* CdZn3Se4 in Pm: PBEsol ΔHf -0.63 eV atom⁻¹